| formula | symmetry | system | method | result |
|---|---|---|---|---|
| Bi1 Br1 Mg2 | R-3m | - | PBE | calculated VBM–CBM gap 0.00 eV |
| S2 Se2 Sn1 Zr1 | - | 2D slab, -1% uniaxial strain along a shortest lattice vector | PBEsol | E(ε) − E(0) 0.925 meV atom⁻¹; uniaxial stress (tension positive) -0.720 N/m |
| As1 Bi1 Li2 O6 | R3 | - | HSE06@PBE | calculated min. direct gap 3.255 eV |
| ellisite (Tl3AsS3) | R3m | - | TPSS | formation energy -0.31 eV atom⁻¹ |
| C6 Hf5 Nb1 | C2/m | +1% biaxial strain in the (001) plane | MACE-MPA-0 (machine-learned potential) | E(ε) − E(0) 4.661 meV atom⁻¹; direction-averaged in-plane stress σip (positive for tension) 5.956 GPa |
| Fe3PdB2 | Fmm2 | - | PBEsol | magnetization M 1.05 μB per atom |
| Hf2TiGeO8 | P2 | +1.5% uniaxial strain along [001] | r2SCAN | E(ε) − E(0) 0.907 meV atom⁻¹; stress along the uniaxial loading direction (positive for tension) 1.675 GPa |
| ordered Si2.5Ge0.5N4 | Pm | +4.5% biaxial strain in the (001) plane | GFN1-xTB (tight binding) | hole effective mass (harmonic mean over directions) 1.825 m0; E(ε) − E(0) 44.02 meV atom⁻¹; direction-averaged in-plane stress σip (positive for tension) 13.02 GPa |